With r2SCAN meta-GGA, we obtain for tetragonal SrPt4Ge2 (#136) an E_f of -0.7 eV/atom.